{"formula": "SrThBr₆", "case": "S_Br (next to 2 Th) in a sheet, substitution level 1/24", "xc": "r2SCAN meta-GGA", "remark": "doubtful", "conduction band minimum below the vacuum level [eV]": 6.1}
{"formula": "ZnBi2O4", "sg": "C2/m", "case": "(010) surface, 8.5 Å film", "xc": "PBEsol+D3(BJ)", "calculated direct band gap [eV]": 2.121}
{"formula": "TaNb₆Mo₂", "sg": "C2/m, #12", "xc": "HSE06 hybrid DFT", "remark": "doubtful: it includes the strain energy of another functional's geometry", "ΔHf [eV/atom]": -0.1}
{"formula": "double perovskite NaLaFeWO₆", "case": "Ca_La, substitution level 1/4", "xc": "DFT (PBEsol)", "substitutional energy [eV]": 1.2}
{"formula": "Zr₃W₃N₄", "sg": "C2, #5", "xc": "MACE-MPA-0 (machine-learned potential)", "ΔHf [eV/atom]": -0.8}
{"formula": "SrCa2Pd2", "sg": "P4/mbm", "case": "neutral Ca vacancy, 30-atom cell, from the pure elements", "xc": "SevenNet-l3i5 (machine-learned potential)", "formation enthalpy [eV]": 1.7}
{"formula": "ScRuPtSn", "sg": "I-4m2", "xc": "HSE06 hybrid DFT", "calculated E_gap [eV]": 0.0}
{"formula": "Ti₁₀CuSb₅", "sg": "C2, #5", "case": "neutral Oᵢ, 32-atom cell, μi = μi(pure element)", "xc": "optPBE-vdW", "remark": "doubtful: it includes the strain energy of another functional's geometry", "formation enthalpy [eV]": -4.3}
{"formula": "CuZn₂GaTe₄", "sg": "I4̄2m, #121", "case": "As_Te, substitution level 1/20", "xc": "SG4", "remark": "doubtful: it includes the strain energy of another functional's geometry", "substitutional energy [eV]": 0.7}
{"formula": "TiMo₄(0001)", "sg": "R3̄m, #166", "case": "thickness t = 9.1 Å", "xc": "DFT-LDA", "remark": "doubtful: it includes the strain energy of another functional's geometry", "γ_surf [J/m^2]": 3.3}
{"formula": "LaRhIn₂(001)", "sg": "Cmcm, #63", "case": "thickness t = 15.8 Å", "xc": "r²SCAN+SOC", "DOS within ~0.2 eV of EF [states/eV per atom]": 0.522}
{"formula": "HfNbMn₂", "sg": "P4/mmm, #123", "case": "Zr_Nb, substitution level 1/8", "xc": "DFT (PBEsol)", "DOS within ~0.4 eV of EF [states/eV per atom]": 0.916, "spin polarisation near the Fermi level [%]": -19.27, "largest atomic spin magnetic moment [μB]": 0.335}
{"formula": "MnFe₂CoNi₂(110)", "sg": "P4mm, #99", "case": "thickness t = 5.2 Å", "xc": "DFT (PBEsol)", "total magnetic moment per atom [Bohr magnetons per atom]": 2.0}
{"formula": "Rh₂AgSn₄", "sg": "R3̄m, #166", "xc": "DFT (PBEsol)", "average volume per atom [Å³/atom]": 21}
{"formula": "Sr2SiO4", "sg": "P21/m", "case": "(010) surface, 14.2 Å film", "xc": "HISS", "calculated direct band gap [eV]": 5.825}
{"formula": "cubic CaSiO₃ perovskite", "sg": "Pm3̄m, #221", "case": "Co_Ca, doped with 25% cobalt", "xc": "r²SCAN+rVV10", "cell spin magnetic moment [μB]": 3}
{"formula": "PdAuIn₂(101̄0)", "sg": "P3̄m1, #164", "case": "thickness t = 3.6 Å", "xc": "r2SCAN meta-GGA", "remark": "doubtful", "DOS within ~0.2 eV of EF [states/eV per atom]": 0.471}
{"formula": "NiTa₂S₆", "sg": "C2/m, #12", "xc": "rVV10", "remark": "without LO-TO splitting", "highest optical phonon frequency at Γ [cm^-1]": 382}
{"formula": "Zr₂TaMoC₄", "sg": "P2/m, #10", "xc": "PBEsol+DMFT", "calculated E_gap [eV]": 0.0}
{"formula": "CaCu₂Si", "sg": "P6₃/mmc, #194", "xc": "HSE06 hybrid DFT", "calculated E_gap [eV]": 0.0}
{"formula": "IrNi5", "sg": "C2/m", "case": "neutral Ni vacancy (site 2 of 3), 36-atom cell, Ir-rich", "xc": "PET-OMat-S (machine-learned potential)", "formation enthalpy [eV]": 1.5}
{"formula": "MgSc₃In₂", "case": "thin film exposing the (110) face, ~8 Å thick, outermost In replaced by Tl", "xc": "vdW-DF3-opt2", "calculated E_gap [eV]": 0.0}
{"formula": "Ba₈Au₅Ag", "sg": "I4̄, #82", "case": "neutral Ag_Au (site 1 of 2), 28-atom cell, μi = μi(pure element)", "xc": "r2SCAN meta-GGA", "formation enthalpy [eV]": 1.2}
{"formula": "La₂PdSi₃", "sg": "P6/mmm, #191", "case": "neutral Pd_La (next to 12 Si), 24-atom supercell", "xc": "r²SCAN+SOC", "DOS within ~0.4 eV of EF [states/eV per atom]": 0.422}